{"compound": "rhodium silicide", "space_group": "Pnma", "system": "N_i diffusion, slowest axis ∥ [100]", "method": "r²SCAN+rVV10 + harmonic transition-state theory on rescaled r²SCAN geometries and vibrations", "remark": "not checked against measurements", "log₁₀[D(100 °C)/(m² s⁻¹)]": -28.9, "log₁₀[D(400 °C)/(m² s⁻¹)]": -18.8, "log₁₀[D(800 °C)/(m² s⁻¹)]": -14.0, "Arrhenius activation energy Ea of diffusion at 400 °C [eV]": 1.69, "log10 of the diffusion pre-exponential factor D0 (m²/s) at 400 °C": -6.1}
{"compound": "W", "space_group": "Pm-3n", "system": "H migration by the interstitial mechanism, no tunneling", "method": "PBEsol + harmonic transition-state theory on rescaled r²SCAN geometries and vibrations", "remark": "the same calculation in r2SCAN missed its lab check on activation energies", "log₁₀[D(100 °C)/(m² s⁻¹)]": -10.7, "log₁₀[D(400 °C)/(m² s⁻¹)]": -8.8, "log₁₀[D(800 °C)/(m² s⁻¹)]": -8.0, "Arrhenius activation energy Ea of diffusion at 400 °C [eV]": 0.31, "log10 of the diffusion pre-exponential factor D0 (m²/s) at 400 °C": -6.5}
{"compound": "AlTiN2", "space_group": "I41/amd", "system": "O_i diffusion, at rest O takes a site of N and pushes that atom out, in the slowest direction, along [001]", "method": "r²SCAN + harmonic transition-state theory", "remark": "not checked against measurements; most of the impurity would be trapped at vacancies, so a measured diffusivity would be lower", "log₁₀[D(100 °C)/(m² s⁻¹)]": -41.2, "log₁₀[D(400 °C)/(m² s⁻¹)]": -25.7, "log₁₀[D(800 °C)/(m² s⁻¹)]": -18.5, "Arrhenius activation energy Ea of diffusion at 400 °C [eV]": 2.58, "log10 of the diffusion pre-exponential factor D0 (m²/s) at 400 °C": -6.3}
{"compound": "tantalum mononitride", "space_group": "P-6m2", "system": "O_i diffusion, along the [001] axis of maximum diffusivity", "method": "r²SCAN+rVV10 + harmonic transition-state theory on rescaled r²SCAN geometries and vibrations", "remark": "not checked against measurements; a lower path may have been missed; most of the impurity would be trapped at vacancies, so a measured diffusivity would be lower", "log₁₀[D(100 °C)/(m² s⁻¹)]": -62.1, "log₁₀[D(400 °C)/(m² s⁻¹)]": -37.1, "log₁₀[D(800 °C)/(m² s⁻¹)]": -25.4, "Arrhenius activation energy Ea of diffusion at 400 °C [eV]": 4.17, "log10 of the diffusion pre-exponential factor D0 (m²/s) at 400 °C": -5.9}
{"compound": "dimolybdenum carbide", "space_group": "Pbcn", "system": "H_i diffusion, parallel to [001] (direction of maximum diffusivity), quantum tunneling not included", "method": "PBEsol + harmonic transition-state theory on rescaled r²SCAN geometries and vibrations", "remark": "not checked against measurements", "log₁₀[D(100 °C)/(m² s⁻¹)]": -15.7, "log₁₀[D(400 °C)/(m² s⁻¹)]": -11.5, "log₁₀[D(800 °C)/(m² s⁻¹)]": -9.6, "Arrhenius activation energy Ea of diffusion at 400 °C [eV]": 0.69, "log10 of the diffusion pre-exponential factor D0 (m²/s) at 400 °C": -6.3}
{"compound": "Mo3Si", "space_group": "Pm-3n", "system": "H migration by the interstitial mechanism, no tunneling", "method": "r²SCAN + harmonic transition-state theory", "remark": "not checked against measurements", "log₁₀[D(100 °C)/(m² s⁻¹)]": -10.2, "log₁₀[D(400 °C)/(m² s⁻¹)]": -8.6, "log₁₀[D(800 °C)/(m² s⁻¹)]": -7.9, "Arrhenius activation energy Ea of diffusion at 400 °C [eV]": 0.26, "log10 of the diffusion pre-exponential factor D0 (m²/s) at 400 °C": -6.6}
{"compound": "RuAl", "space_group": "Pm-3m", "system": "He migration by the interstitial mechanism", "method": "r²SCAN+rVV10 + harmonic transition-state theory on rescaled r²SCAN geometries and vibrations", "remark": "not checked against measurements; the barrier differs much at the rougher settings that chose the path; most of the impurity would be trapped at vacancies, so a measured diffusivity would be lower", "log₁₀[D(100 °C)/(m² s⁻¹)]": -11.7, "log₁₀[D(400 °C)/(m² s⁻¹)]": -9.3, "log₁₀[D(800 °C)/(m² s⁻¹)]": -8.2, "Arrhenius activation energy Ea of diffusion at 400 °C [eV]": 0.40, "log10 of the diffusion pre-exponential factor D0 (m²/s) at 400 °C": -6.3}
{"compound": "AlTa2C", "space_group": "P63/mmc", "system": "H_i diffusion, without tunneling correction, fastest direction, parallel to the (001) plane", "method": "r²SCAN+rVV10 + harmonic transition-state theory on rescaled r²SCAN geometries and vibrations", "remark": "not checked against measurements", "log₁₀[D(100 °C)/(m² s⁻¹)]": -13.4, "log₁₀[D(400 °C)/(m² s⁻¹)]": -10.3, "log₁₀[D(800 °C)/(m² s⁻¹)]": -8.8, "Arrhenius activation energy Ea of diffusion at 400 °C [eV]": 0.52, "log10 of the diffusion pre-exponential factor D0 (m²/s) at 400 °C": -6.3}
{"compound": "PtAl2", "space_group": "Fm-3m", "system": "N migration by the interstitial mechanism", "method": "RPBE + harmonic transition-state theory on rescaled r²SCAN geometries and vibrations", "remark": "not checked against measurements; a lower, broken-up form of the interstitial isn't counted", "log₁₀[D(100 °C)/(m² s⁻¹)]": -11.9, "log₁₀[D(400 °C)/(m² s⁻¹)]": -9.4, "log₁₀[D(800 °C)/(m² s⁻¹)]": -8.3, "Arrhenius activation energy Ea of diffusion at 400 °C [eV]": 0.41, "log10 of the diffusion pre-exponential factor D0 (m²/s) at 400 °C": -6.4}
{"compound": "Ti2CN", "space_group": "I41/amd", "system": "H_i diffusion, slowest diffusion direction, in the (001) plane, tunneling neglected", "method": "PBEsol + harmonic transition-state theory on rescaled r²SCAN geometries and vibrations", "remark": "not checked against measurements; most of the impurity would be trapped at vacancies, so a measured diffusivity would be lower", "log₁₀[D(100 °C)/(m² s⁻¹)]": -12.2, "log₁₀[D(400 °C)/(m² s⁻¹)]": -9.9, "log₁₀[D(800 °C)/(m² s⁻¹)]": -8.8, "Arrhenius activation energy Ea of diffusion at 400 °C [eV]": 0.38, "log10 of the diffusion pre-exponential factor D0 (m²/s) at 400 °C": -7.0}
{"compound": "one additional H atom incorporated in an amorphous Pd80Si20 matrix", "system": "mean across supercells, quantum tunneling not included", "method": "RPBE + harmonic transition-state theory on rescaled r²SCAN geometries and vibrations", "remark": "the same calculation in r2SCAN missed its lab check on diffusion barriers; for H in metallic glasses such barriers are mostly above the measured ones; a learned potential made the glass; may be off by several orders of magnitude", "common logarithm of the diffusion coefficient D (m² s⁻¹) at 25 °C": -12.7, "common logarithm of the diffusion coefficient D (m² s⁻¹) at 100 °C": -11.5, "common logarithm of the diffusion coefficient D (m² s⁻¹) at 400 °C": -9.4}
{"compound": "hafnium mononitride", "space_group": "Fm-3m", "system": "O_i diffusion", "method": "r²SCAN+rVV10 + harmonic transition-state theory on rescaled r²SCAN geometries and vibrations", "remark": "not checked against measurements; most of the impurity would be trapped at vacancies, so a measured diffusivity would be lower", "log₁₀[D(100 °C)/(m² s⁻¹)]": -39.1, "log₁₀[D(400 °C)/(m² s⁻¹)]": -24.2, "log₁₀[D(800 °C)/(m² s⁻¹)]": -17.3, "Arrhenius activation energy Ea of diffusion at 400 °C [eV]": 2.48, "log10 of the diffusion pre-exponential factor D0 (m²/s) at 400 °C": -5.7}
{"compound": "titanium aluminide", "space_group": "P4/mmm", "system": "H_i diffusion, without tunneling correction, fastest direction, parallel to the (001) plane", "method": "PBEsol + harmonic transition-state theory on rescaled r²SCAN geometries and vibrations", "remark": "not checked against measurements; run without spin, though r2SCAN would give the crystal moments", "log₁₀[D(100 °C)/(m² s⁻¹)]": -14.1, "log₁₀[D(400 °C)/(m² s⁻¹)]": -10.6, "log₁₀[D(800 °C)/(m² s⁻¹)]": -8.9, "Arrhenius activation energy Ea of diffusion at 400 °C [eV]": 0.59, "log10 of the diffusion pre-exponential factor D0 (m²/s) at 400 °C": -6.1}
{"compound": "ruthenium monosilicide", "space_group": "Pm-3m", "system": "H_i diffusion, tunneling neglected", "method": "PBEsol + harmonic transition-state theory on rescaled r²SCAN geometries and vibrations", "remark": "not checked against measurements; rough, as the barrier is comparable to kT; most of the impurity would be trapped at vacancies, so a measured diffusivity would be lower", "log₁₀[D(100 °C)/(m² s⁻¹)]": -8.4, "log₁₀[D(400 °C)/(m² s⁻¹)]": -7.7, "log₁₀[D(800 °C)/(m² s⁻¹)]": -7.3, "Arrhenius activation energy Ea of diffusion at 400 °C [eV]": 0.12, "log10 of the diffusion pre-exponential factor D0 (m²/s) at 400 °C": -6.8}
{"compound": "Ti2N", "space_group": "P42/mnm", "system": "H migration by the interstitial mechanism, no tunneling, in the slowest direction, within the (001) plane", "method": "PBEsol + harmonic transition-state theory on rescaled r²SCAN geometries and vibrations", "remark": "not checked against measurements; rough, as the barrier is comparable to kT", "log₁₀[D(100 °C)/(m² s⁻¹)]": -20.3, "log₁₀[D(400 °C)/(m² s⁻¹)]": -14.2, "log₁₀[D(800 °C)/(m² s⁻¹)]": -11.4, "Arrhenius activation energy Ea of diffusion at 400 °C [eV]": 1.01, "log10 of the diffusion pre-exponential factor D0 (m²/s) at 400 °C": -6.7}
{"compound": "IrAl", "space_group": "Pm-3m", "system": "N migration by the interstitial mechanism", "method": "RPBE + harmonic transition-state theory on rescaled r²SCAN geometries and vibrations", "remark": "not checked against measurements; the real crystal is probably full of vacancies, unlike this ideal one; most of the impurity would be trapped at vacancies, so a measured diffusivity would be lower", "log₁₀[D(100 °C)/(m² s⁻¹)]": -13.3, "log₁₀[D(400 °C)/(m² s⁻¹)]": -10.4, "log₁₀[D(800 °C)/(m² s⁻¹)]": -9.0, "Arrhenius activation energy Ea of diffusion at 400 °C [eV]": 0.49, "log10 of the diffusion pre-exponential factor D0 (m²/s) at 400 °C": -6.8}
{"compound": "niobium metal", "space_group": "Im-3m", "system": "H_i diffusion, tunneling neglected", "method": "r²SCAN + harmonic transition-state theory", "remark": "this method missed its lab check on activation energies; rough, as the barrier is comparable to kT", "log₁₀[D(100 °C)/(m² s⁻¹)]": -8.6, "log₁₀[D(400 °C)/(m² s⁻¹)]": -7.7, "log₁₀[D(800 °C)/(m² s⁻¹)]": -7.3, "Arrhenius activation energy Ea of diffusion at 400 °C [eV]": 0.14, "log10 of the diffusion pre-exponential factor D0 (m²/s) at 400 °C": -6.7}
{"compound": "platinum", "space_group": "Fm-3m", "system": "N_i diffusion", "method": "PBEsol + harmonic transition-state theory on rescaled r²SCAN geometries and vibrations", "remark": "the same calculation in r2SCAN missed its lab check on diffusivities; run without spin, though r2SCAN would give the crystal moments", "log₁₀[D(100 °C)/(m² s⁻¹)]": -29.8, "log₁₀[D(400 °C)/(m² s⁻¹)]": -19.3, "log₁₀[D(800 °C)/(m² s⁻¹)]": -14.4, "Arrhenius activation energy Ea of diffusion at 400 °C [eV]": 1.76, "log10 of the diffusion pre-exponential factor D0 (m²/s) at 400 °C": -6.2}
{"compound": "one additional H atom incorporated in an amorphous Ta36Si14N50 matrix", "system": "mean across supercells, quantum tunneling not included", "method": "RPBE + harmonic transition-state theory on rescaled r²SCAN geometries and vibrations", "remark": "not checked against measurements; a cell of the glass isn't fully settled; for H in metallic glasses such barriers are mostly above the measured ones; a learned potential made the glass; may be off by several orders of magnitude", "common logarithm of the diffusion coefficient D (m² s⁻¹) at 25 °C": -32.2, "common logarithm of the diffusion coefficient D (m² s⁻¹) at 100 °C": -26.9, "common logarithm of the diffusion coefficient D (m² s⁻¹) at 400 °C": -17.7}
{"compound": "one additional B atom incorporated in an amorphous Ta2N matrix", "system": "mean across supercells, quantum tunneling not included", "method": "PBEsol + harmonic transition-state theory on rescaled r²SCAN geometries and vibrations", "remark": "not checked against measurements; an unconverged hop may be higher; for H in metallic glasses such barriers are mostly above the measured ones; a learned potential made the glass; may be off by several orders of magnitude", "common logarithm of the diffusion coefficient D (m² s⁻¹) at 25 °C": -56.4, "common logarithm of the diffusion coefficient D (m² s⁻¹) at 100 °C": -46.4, "common logarithm of the diffusion coefficient D (m² s⁻¹) at 400 °C": -28.6}
{"compound": "Al3Sc", "space_group": "Pm-3m", "system": "O migration by the interstitial mechanism", "method": "PBEsol + harmonic transition-state theory on rescaled r²SCAN geometries and vibrations", "remark": "not checked against measurements", "log₁₀[D(100 °C)/(m² s⁻¹)]": -12.3, "log₁₀[D(400 °C)/(m² s⁻¹)]": -9.7, "log₁₀[D(800 °C)/(m² s⁻¹)]": -8.5, "Arrhenius activation energy Ea of diffusion at 400 °C [eV]": 0.42, "log10 of the diffusion pre-exponential factor D0 (m²/s) at 400 °C": -6.5}
{"compound": "cobalt aluminide", "space_group": "Pm-3m", "system": "C_i diffusion", "method": "r²SCAN+rVV10 + harmonic transition-state theory on rescaled r²SCAN geometries and vibrations", "remark": "not checked against measurements; run without spin, though r2SCAN would give the crystal moments", "log₁₀[D(100 °C)/(m² s⁻¹)]": -15.7, "log₁₀[D(400 °C)/(m² s⁻¹)]": -11.6, "log₁₀[D(800 °C)/(m² s⁻¹)]": -9.6, "Arrhenius activation energy Ea of diffusion at 400 °C [eV]": 0.68, "log10 of the diffusion pre-exponential factor D0 (m²/s) at 400 °C": -6.4}
{"compound": "cobalt", "space_group": "Fm-3m", "system": "N_i diffusion, FM", "method": "RPBE + harmonic transition-state theory", "remark": "this method missed its lab check on diffusivities", "log₁₀[D(100 °C)/(m² s⁻¹)]": -25.9, "log₁₀[D(400 °C)/(m² s⁻¹)]": -17.1, "log₁₀[D(800 °C)/(m² s⁻¹)]": -13.1, "Arrhenius activation energy Ea of diffusion at 400 °C [eV]": 1.46, "log10 of the diffusion pre-exponential factor D0 (m²/s) at 400 °C": -6.2}
{"compound": "tungsten semicarbide", "space_group": "P-31m", "system": "H_i diffusion, without tunneling correction, fastest direction, parallel to the (001) plane", "method": "r²SCAN + harmonic transition-state theory", "remark": "not checked against measurements; most of the impurity would be trapped at vacancies, so a measured diffusivity would be lower; reaching this path from the most stable site may cost more", "log₁₀[D(100 °C)/(m² s⁻¹)]": -12.2, "log₁₀[D(400 °C)/(m² s⁻¹)]": -9.8, "log₁₀[D(800 °C)/(m² s⁻¹)]": -8.8, "Arrhenius activation energy Ea of diffusion at 400 °C [eV]": 0.38, "log10 of the diffusion pre-exponential factor D0 (m²/s) at 400 °C": -7.0}
{"compound": "Ni2Si", "space_group": "Pnma", "system": "H migration by the interstitial mechanism, no tunneling, in the fastest direction, along [010]", "method": "PBEsol + harmonic transition-state theory on rescaled r²SCAN geometries and vibrations", "remark": "not checked against measurements; reaching this path from the most stable site may cost more", "log₁₀[D(100 °C)/(m² s⁻¹)]": -13.1, "log₁₀[D(400 °C)/(m² s⁻¹)]": -9.9, "log₁₀[D(800 °C)/(m² s⁻¹)]": -8.4, "Arrhenius activation energy Ea of diffusion at 400 °C [eV]": 0.53, "log10 of the diffusion pre-exponential factor D0 (m²/s) at 400 °C": -6.0}
{"compound": "CuAl2", "space_group": "I4/mcm", "system": "Br migration by the interstitial mechanism, in the fastest direction, along [001]", "method": "PBEsol + harmonic transition-state theory on rescaled r²SCAN geometries and vibrations", "remark": "not checked against measurements; the small cell strains the interstitial, raising its energy; the small cell strains the saddle, raising its energy; the whole cell distorts at a saddle, so it may depend much on the cell's size; one saddle of the network is mostly a move of host atoms, with an assumed prefactor; one hop wasn't confirmed by a DFT saddle, so a barrier may be higher; most of the impurity would be trapped at vacancies, so a measured diffusivity would be lower", "log₁₀[D(100 °C)/(m² s⁻¹)]": -19.0, "log₁₀[D(400 °C)/(m² s⁻¹)]": -13.2, "log₁₀[D(800 °C)/(m² s⁻¹)]": -10.5, "Arrhenius activation energy Ea of diffusion at 400 °C [eV]": 0.97, "log10 of the diffusion pre-exponential factor D0 (m²/s) at 400 °C": -5.9}
{"compound": "one additional C atom incorporated in an amorphous Ta2N matrix", "system": "mean across supercells, quantum tunneling not included", "method": "r²SCAN + harmonic transition-state theory", "remark": "not checked against measurements; an unconverged hop may be higher; for H in metallic glasses such barriers are mostly above the measured ones; a learned potential made the glass; may be off by several orders of magnitude", "common logarithm of the diffusion coefficient D (m² s⁻¹) at 25 °C": -50.6, "common logarithm of the diffusion coefficient D (m² s⁻¹) at 100 °C": -41.8, "common logarithm of the diffusion coefficient D (m² s⁻¹) at 400 °C": -26.1}
{"compound": "nickel monoaluminide", "space_group": "Pm-3m", "system": "F_i diffusion", "method": "RPBE + harmonic transition-state theory on rescaled r²SCAN geometries and vibrations", "remark": "not checked against measurements; most of the impurity would be trapped at vacancies, so a measured diffusivity would be lower", "log₁₀[D(100 °C)/(m² s⁻¹)]": -11.0, "log₁₀[D(400 °C)/(m² s⁻¹)]": -9.3, "log₁₀[D(800 °C)/(m² s⁻¹)]": -8.5, "Arrhenius activation energy Ea of diffusion at 400 °C [eV]": 0.29, "log10 of the diffusion pre-exponential factor D0 (m²/s) at 400 °C": -7.1}
{"compound": "titanium disilicide", "space_group": "Cmcm", "system": "F_i diffusion, slowest axis ∥ [010]", "method": "r²SCAN+rVV10 + harmonic transition-state theory on rescaled r²SCAN geometries and vibrations", "remark": "not checked against measurements; most of the impurity would be trapped at vacancies, so a measured diffusivity would be lower", "log₁₀[D(100 °C)/(m² s⁻¹)]": -15.4, "log₁₀[D(400 °C)/(m² s⁻¹)]": -11.1, "log₁₀[D(800 °C)/(m² s⁻¹)]": -9.2, "Arrhenius activation energy Ea of diffusion at 400 °C [eV]": 0.70, "log10 of the diffusion pre-exponential factor D0 (m²/s) at 400 °C": -5.8}
{"compound": "TiAl3", "space_group": "I4/mmm", "system": "H migration by the interstitial mechanism, no tunneling, in the slowest direction, along [001]", "method": "RPBE + harmonic transition-state theory on rescaled r²SCAN geometries and vibrations", "remark": "not checked against measurements", "log₁₀[D(100 °C)/(m² s⁻¹)]": -17.2, "log₁₀[D(400 °C)/(m² s⁻¹)]": -11.8, "log₁₀[D(800 °C)/(m² s⁻¹)]": -9.4, "Arrhenius activation energy Ea of diffusion at 400 °C [eV]": 0.88, "log10 of the diffusion pre-exponential factor D0 (m²/s) at 400 °C": -5.2}
{"compound": "tantalum hemicarbide", "space_group": "P-3m1", "system": "H_i diffusion, [001] direction, where diffusion is slowest, tunnelling not included", "method": "PBEsol + harmonic transition-state theory on rescaled r²SCAN geometries and vibrations", "remark": "not checked against measurements", "log₁₀[D(100 °C)/(m² s⁻¹)]": -44.2, "log₁₀[D(400 °C)/(m² s⁻¹)]": -26.8, "log₁₀[D(800 °C)/(m² s⁻¹)]": -18.8, "Arrhenius activation energy Ea of diffusion at 400 °C [eV]": 2.89, "log10 of the diffusion pre-exponential factor D0 (m²/s) at 400 °C": -5.2}
{"compound": "tantalum monocarbide", "space_group": "Fm-3m", "system": "Cl_i diffusion, in its equilibrium configuration Cl kicks out a host C atom and occupies its site", "method": "PBEsol + harmonic transition-state theory on rescaled r²SCAN geometries and vibrations", "remark": "not checked against measurements; the small cell strains the interstitial, raising its energy; the small cell strains the saddle, raising its energy; a lower path may have been missed; most of the impurity would be trapped at vacancies, so a measured diffusivity would be lower", "log₁₀[D(100 °C)/(m² s⁻¹)]": -51.4, "log₁₀[D(400 °C)/(m² s⁻¹)]": -31.8, "log₁₀[D(800 °C)/(m² s⁻¹)]": -22.7, "Arrhenius activation energy Ea of diffusion at 400 °C [eV]": 3.25, "log10 of the diffusion pre-exponential factor D0 (m²/s) at 400 °C": -7.4}